r2SCAN+rVV10 predicts that 4H-SiC(0001), with one H on each top Si atom, after adsorbing 2.0 HCl per nm² (0.98 nm² cell) (remark: a rebuilt layer, which a real surface needn't reach; on the hexagonally stacked one of this polytype's two terraces; this method missed its lab check on level shifts) has a vacuum-referenced VBM of the slab's upper half of -6.62 eV and an E_LUMO − E_vac for the upper half of the slab of -3.53 eV.
HSE06//r2SCAN+rVV10 predicts that HF-modified α-Al2O3(0001) (7.3 molecules/nm² adsorbed on the bare surface) (1.37 nm² cell) (remark: a rebuilt layer, which a real surface needn't reach) has a vacuum-referenced VBM of the slab's upper half of -8.78 eV and an E_LUMO − E_vac for the upper half of the slab of -1.81 eV.
HSE06//r2SCAN+rVV10 gives bare InP(110) following hydrogen adsorption, 8.2 × 10¹⁴ cm⁻² H added (1.47 nm² cell) (remark: r2SCAN+rVV10 missed its lab check on level shifts) a vacuum-referenced VBM of the slab's upper half of -5.51 eV and an E_LUMO − E_vac for the upper half of the slab of -3.46 eV.
r2SCAN+rVV10 predicts that the reconstructed clean β-Ga2O3(010) surface after replacement of 7.3 O atoms per nm² with 2 Cl each (1.37 nm² cell) (remark: a rebuilt layer, which a real surface needn't reach) has a vacuum-referenced VBM of the slab's upper half of -8.29 eV and an E_LUMO − E_vac for the upper half of the slab of -4.54 eV.